{"formula": "MgTaPt₂", "sg": "#123", "xc": "WC", "DOS near EF (about ±0.4 eV) [states/eV per atom]": 0.427}
{"formula": "Li₂SiTe₃", "sg": "#44", "xc": "PBEsol", "enthalpy of formation [eV atom⁻¹]": -0.5}
{"formula": "AuCO₃", "sg": "#167", "xc": "rSCAN", "DOS near EF (about ±0.4 eV) [states/eV per atom]": 0.508}
{"formula": "Hf₂Ru", "sg": "#123", "xc": "r2SCAN", "unit-cell parameter a [Å]": 3.228, "c lattice constant [Å]": 10.64, "density [g/cc]": 13.72, "nearest-neighbor distance averaged over all atoms [Å]": 2.844, "mean bond length at the Hf site for 8-fold coordination [Å]": 2.947}
{"formula": "Pt2Mo-type VNi₂", "xc": "r2SCAN+rVV10", "computed Eg [eV]": 0.0}
{"formula": "HfNbCSe", "sg": "#187", "xc": "PET-OMAD-S (machine-learned potential)", "enthalpy of formation [eV atom⁻¹]": -1.0}
{"formula": "BaSr2TeSe2", "sg": "Cc", "xc": "r2SCAN", "remark": "doubtful", "electron band mass [m0]": 0.40}
{"formula": "ordered Ba₀.₅Ca₀.₅Si₂", "sg": "#191", "case": "(1,1) superlattice", "xc": "PET-OMAD-S (machine-learned potential)", "volume per atom [Å^3/atom]": 22}
{"formula": "Nb₄MoCo₃", "sg": "#123", "xc": "PET-OMat-S (machine-learned potential)", "volume per atom [Å^3/atom]": 15}
{"formula": "ScCoC₂", "sg": "#38", "xc": "PBEsol", "enthalpy of formation [eV atom⁻¹]": -0.4}
{"formula": "SnHgSe2", "case": "sheet, two layers, parallel, Se over Sn", "xc": "EV93", "remark": "doubtful", "ionization potential [eV]": 3.7}
{"formula": "SnS₂", "sg": "#122", "xc": "r2SCAN", "incompressibility [GPa]": 15, "measured": "SnS2 (P-3m1): bulk modulus 27.9 GPa"}